Calculated properties

According to r²SCAN+D3(BJ)-ATM, Ca2BiSbO6 (R-3) has a static k value of 22.6.